Computed values

Compound	Symmetry	Theory	Remark	Result
K2Na(CO3)(HCO3)·2H2O	Pnma	r²SCAN+rVV10	-	linear pressure coefficient of Eg 127 meV/GPa; calculated band gap volume deformation potential -3.12 eV; calculated slope of the minimum direct gap vs. ln(V/V0) -3.13 eV; bulk modulus (K) 24.6 GPa
Gd₂O₅C	No. 63	r2SCAN meta-GGA	-	linear pressure coefficient of Eg 20.7 meV/GPa; calculated band gap volume deformation potential -2.74 eV; calculated slope of the minimum direct gap vs. ln(V/V0) -2.73 eV; d ln M/d ln V 0.02; bulk modulus (K) 132 GPa
C₆H₁₀CdCl₄N₂	No. 14	r²SCAN+rVV10	-	linear pressure coefficient of Eg 22.4 meV/GPa; calculated band gap volume deformation potential -0.55 eV; calculated slope of the minimum direct gap vs. ln(V/V0) -0.55 eV; bulk modulus (K) 24.5 GPa
Zr₆Ag₇F₃₁	No. 148	r2SCAN meta-GGA	-	linear pressure coefficient of Eg -5.6 meV/GPa; calculated band gap volume deformation potential 0.50 eV; calculated slope of the minimum direct gap vs. ln(V/V0) 0.53 eV; bulk modulus (K) 88.1 GPa
Mg₃K₄H₁₀	No. 139	r2SCAN meta-GGA	-	linear pressure coefficient of Eg 109 meV/GPa; calculated band gap volume deformation potential -3.30 eV; calculated slope of the minimum direct gap vs. ln(V/V0) -1.25 eV; bulk modulus (K) 30.4 GPa
C₁₀H₈N₂O₄Zn	No. 2	r²SCAN+rVV10	-	linear pressure coefficient of Eg 16.8 meV/GPa; calculated band gap volume deformation potential -0.26 eV; calculated slope of the minimum direct gap vs. ln(V/V0) -0.26 eV; bulk modulus (K) 15.2 GPa
TmPtSb	F-43m	r2SCAN meta-GGA	4f levels left out	linear pressure coefficient of Eg 70.9 meV/GPa; calculated band gap volume deformation potential -8.10 eV; calculated slope of the minimum direct gap vs. ln(V/V0) -8.10 eV; bulk modulus (K) 114 GPa
pyrochlore Sn₂Eu₂O₇	-	r2SCAN meta-GGA	-	linear pressure coefficient of Eg 5.2 meV/GPa; calculated band gap volume deformation potential -0.91 eV; calculated slope of the minimum direct gap vs. ln(V/V0) -0.91 eV; d ln M/d ln V 0.17; bulk modulus (K) 175 GPa
K₂S₂O₇	No. 15	r2SCAN meta-GGA	-	linear pressure coefficient of Eg 128 meV/GPa; calculated band gap volume deformation potential -3.26 eV; calculated slope of the minimum direct gap vs. ln(V/V0) -3.47 eV; bulk modulus (K) 25.5 GPa
Tutton salt K₂Cu(SO₄)₂·6H₂O	-	r2SCAN meta-GGA	-	linear pressure coefficient of Eg -65.5 meV/GPa; calculated band gap volume deformation potential 1.76 eV; calculated slope of the minimum direct gap vs. ln(V/V0) 1.75 eV; bulk modulus (K) 26.9 GPa
K2Na3InO4	Pnnm	r2SCAN meta-GGA	-	linear pressure coefficient of Eg 64.9 meV/GPa; calculated band gap volume deformation potential -3.12 eV; calculated slope of the minimum direct gap vs. ln(V/V0) -3.12 eV; bulk modulus (K) 48.0 GPa
C₁₀H₆Ag₂N₁₀O₆	No. 15	r²SCAN+rVV10	-	linear pressure coefficient of Eg -47.3 meV/GPa; calculated band gap volume deformation potential 1.21 eV; calculated slope of the minimum direct gap vs. ln(V/V0) 1.28 eV; bulk modulus (K) 25.6 GPa